Calculated properties

We ran r2SCAN meta-GGA on tetragonal NaBaCaNbO5 (P4/nmm) and found that its average volume per atom is 14.4 Å3/atom.